According to DFT (r2SCAN), OsIn7As8S32 [C2, No. 5] (remark: the magnetic order is undecided) has a max. atomic moment of 0.32 Bohr magnetons, a magnetisation μ0M of 0.01 T and an energy change from FM to the most stable non-FM ordering of 0.0 meV per magnetic atom.
At the DFT (r2SCAN) level, Ni2Rh13 intermetallic [P-1, No. 2] shows a lowest energy change on exchanging the positions of two dissimilar atoms of 0.00 eV.
At the DFT (r2SCAN) level, the rubidium lanthanum tungsten oxide RbLaW2O8 [C2/m, No. 12] shows a ΔHf of -2.77 eV per atom.
According to DFT (r2SCAN), Ti5WRe4 intermetallic [R-3m, No. 166] has a calculated density of 12.83 g/cm^3, an energy above the lowest-energy combination of other phases of 92 meV/atom, a cohesive energy of the solid of 6.47 eV per atom and a DOS at EF of 1.08 per eV per atom.
According to r2SCAN+U, the barium manganese gallium oxide Ba16Mn7GaO32 [C2/m, No. 12] (remark: the magnetic order is undecided) has a net magnetization of 0.05 Bohr magnetons per atom.
According to DFT (PBEsol), the titanium niobium silicide Ti2NbSi2 [P4/mbm, No. 127] has a calculated density of 5.41 g/cm^3, an energy above the lowest-energy combination of other phases of 15 meV/atom and a DOS at EF of 0.44 per eV per atom.
According to DFT (r2SCAN), TlCu4Te3 [Pmmm] (no spin) has a ΔHf of -0.07 eV per atom.
According to DFT (PBEsol), half-Heusler LaPtBi [F-43m] has a compression modulus of 89 GPa.
At the DFT (r2SCAN) level, the (10-11) surface of Zr8In4CN3 [P-3m1] shows a surface energy per unit area of 1.64 J/m2.
At the rev-vdW-DF2 level, the silver lead selenide Ag2PbSe2 [P-3m1, No. 164] shows a calculated density of 7.86 g/cm^3 and an energy above the lowest-energy combination of other phases of 36 meV/atom.
At the DFT (r2SCAN) level, ZrPd2Zn [Pmmn] shows a net magnetization of 0.00 Bohr magnetons per atom.
At the optB86b-vdW level, Pt3GeBi5 [P31m] shows a net magnetization of 0.00 Bohr magnetons per atom.
At the r2SCAN+U level, the copper cadmium manganese oxide Cu32Cd15MnO64 [I-4, No. 82] shows a calculated density of 6.70 g/cm^3 and an energy above the lowest-energy combination of other phases of 18 meV/atom.
According to DFT (r2SCAN), Ti3VMo intermetallic [P21/m, No. 11] has a ΔHf of -0.05 eV per atom.
According to DFT (r2SCAN), the (10-10) surface of Sc2MgN [P63/mmc] has a surface energy per unit area of 1.17 J/m2.
At the DFT (r2SCAN) level, the (101) surface of Zn8PbGe3Si4P16 [I-4] (remark: perhaps lowered by a distortion) shows a surface energy per unit area of 0.94 J/m2.
According to hybrid DFT (HSE06), the silver bismuth niobium oxide AgBi5Nb4O18 [Cm, No. 8] has a theoretical min. direct gap of 3.83 eV.
According to r2SCAN (on a learned potential's structures, which DFT didn't relax again where its forces were small, with any size correction from that potential's own relaxations), hexagonal InYO3 [P63cm, No. 185] has an Em (Cu_i, lowest-barrier path) of 0.654 eV.
According to DFT (r2SCAN), the (102) surface plane of NbAu intermetallic [P4/nmm, No. 129] has a surface energy per unit area of 1.89 J/m2.
At the DFT (r2SCAN) level, a dilute Mg impurity in Fe3Ir2 intermetallic [C2/m, No. 12] shows an enthalpy of dissolution per Mg atom of -0.04 eV, a Mg dissolution enthalpy under solute-saturated conditions of 0.50 eV and a Mg solute misfit volume ΔV of 4.1 Å³.
At the DFT (r2SCAN) level, Rh8Sr7NaTe8O48 [C2, No. 5] shows a volume of 14.0 A^3/atom.
At the r2SCAN+rVV10 level, BaC4O4 [I4/mcm, No. 140] shows a compression modulus of 57 GPa.
According to r2SCAN+rVV10, the cadmium indium aluminum sulfide CdInAlS4 [I-4, No. 82] has a ΔHf of -0.96 eV per atom.
At the DFT (r2SCAN) level, Zr5Ge3 [P63/mcm] shows a calculated density of 7.04 g/cm^3, an energy above the lowest-energy combination of other phases of -13 meV/atom, a cohesive energy of the solid of 5.88 eV per atom and a DOS at EF of 0.42 per eV per atom. In experiments on it, the density is 7.29 g/cm³ (Mn5Si3 type, x-ray density).
According to r2SCAN+rVV10, the cobalt aluminum oxide CoAl2O4 [Fd-3m, No. 227] has a ΔHf of -2.78 eV per atom. In experiments on it, the formation enthalpy is -1947 kJ/mol (298 K).
According to DFT (r2SCAN), the zirconium vanadium oxide Zr15VO32 [P1, No. 1] has a volume of 11.7 A^3/atom.
According to DFT (r2SCAN), the (01-1) surface of Zn8Ge4Si4BiP15 [P1] (remark: may be polar) has a surface energy per unit area of 0.94 J/m2.
According to DFT (r2SCAN), the (111) surface of Mg8Hg8Zn16SeS31 [Cm] has a surface energy per unit area of 0.47 J/m2.
According to G0W0 with spin-orbit coupling, the strontium aluminum oxide Sr3Al2O6 [R-3, No. 148] has a theoretical band gap of 5.96 eV. In experiments on Sr3Al2O6 (Pa-3), the band gap is 6.3 eV.
According to DFT (r2SCAN), the yttrium silicide Y3Si5 [Fdd2, No. 43] has a shear modulus of elasticity of 61 GPa and a modulus of elasticity of 149 GPa.
At the DFT (r2SCAN) level, the zinc scandium oxide Zn2Sc2O5 [R3m, No. 160] shows a net magnetization of 0.00 Bohr magnetons per atom.
At the r2SCANh level, NaBa7Ta16O48 [P-31m] shows a ΔHf of -3.19 eV per atom.